| formula | space group | system | functional | result |
|---|---|---|---|---|
| YTaO4 | I41md | (110) surface, 4.9 Å film | r2SCAN | surface formation energy 0.80 J m-2 |
| ordered ScSe₀.₅S₀.₅ | P6₃/mmc, hexagonal | Br substitutional on Se, 1-in-8 replacement | PBEsol | energy of substitution 1.10 eV |